Computed values

[MACE-MPA-0 (machine-learned potential)] MnZn4Cd2 [I4/mmm] (remark: not the ground state): bulk elastic modulus = 65 GPa
[SevenNet-0+D3(BJ) (machine-learned potential)] SnSc2Se2Te2 [P1]: bulk elastic modulus = 39 GPa